Computed values

crystal  symmetry  system  theory  specific Sharvin conductance, (001) plane [×10¹⁵ S/m²]  specific Sharvin conductance, (110) plane [×10¹⁵ S/m²]  specific Sharvin conductance, (111) plane [×10¹⁵ S/m²]
scandium thallium boride Sc3TlB  Pm-3m  r2SCAN structure  DFT-PBEsol  0.419  0.397  0.392